Task: estimate the DFT (PBE) result for the CaMnSi(100) surface in P4/nmm, tetragonal (7.9 Å film).
Answer: net magnetization 0.71 μ_B/atom

Task: estimate the DFT (PBE) result for the (110) surface of NbMn2Al in Fm-3m (8.5 Å film).
Answer: net magnetization 0.82 μ_B/atom

Task: estimate the DFT (PBE) result for the PdCo2(10-10) surface in P6_3/mmc, hexagonal (14.5 Å film).
Answer: net magnetization 1.38 μ_B/atom

Q: What does BLYP give for Co in Fm-3m?
A: The net magnetization is 1.64 μ_B/atom.
Experimentally, it has a saturation moment per atom of 1.7 μB (close-packed cubic).